Simulation summary

NbWS$_{4}$, nanosheet | r2SCAN meta-GGA | work function 6.1 eV